Computed values

zinc blende silicon carbide, Cu-for-Si substitution (CuSi), 3C polytype, charge -1, spin 1, about C3v symmetry, nucleus: Si with 4 C at 1.84 to 1.90 Å, 3.13 Å from the atom with the most spin, mean of 3 alike by HSE06 (remark: the isotropic part lacks core polarization) => ²⁹Si A-tensor principal component of least magnitude 9.17 MHz, ²⁹Si principal hyperfine coupling constant (intermediate in magnitude) 9.47 MHz, largest-magnitude principal component of A(²⁹Si) 9.97 MHz